Crystal	Theory	Remark	Adsorption energy from the free atom, once it has entered or rearranged the surface [eV]
isolated Ru adatom on Zn(0001) at an A step (square microfacet)	r2SCAN+rVV10	this method missed its lab check on metal adatoms; probably depends on the cell's size; one such structure, met by chance	-6.129